First-principles data

AlCl3 adsorbed on model SiOCH: methylated a-SiO₂, 2.8 Si-CH₃ nm⁻², 1.4 OH nm⁻² (supercell area of 1.45 nm²) was studied in transition-state theory on r2SCAN+rVV10 (remark: not checked against measurements; one patch of a glass that a learned potential made; the slab may have a lower form), where its Arrhenius activation energy of molecular desorption (250 °C) equals 1.33 eV, its log10 of the prefactor of molecular desorption in s⁻¹ (250 °C) equals 17.0, its log10 of the rate constant of molecular desorption in s⁻¹ (150 °C) equals 1.1, its log10 of the rate constant of molecular desorption in s⁻¹ (250 °C) equals 4.2, its log10 of the rate constant of molecular desorption in s⁻¹ (350 °C) equals 6.2 and its log10 of the rate constant of molecular desorption in s⁻¹ (450 °C) equals 7.7.